First-principles data

gaseous [LiH]2, name: lithium hydride dimer | G0W0@ωB97X-D3(BJ)//ωB97X-D3(BJ) (remark: not checked against measurements) | binding energy of occupied level 2 counted down from the HOMO, degenerate levels counted once 9.8 eV